{"formula": "trigonal Bi1 Cd1 Cl6 K1", "sg": "P312", "case": "(11-20) surface plane, 10.4 Å thick film", "xc": "AM05", "remark": "doubtful: it includes the strain energy of another functional's geometry", "surface formation energy [J/m2]": 0.2}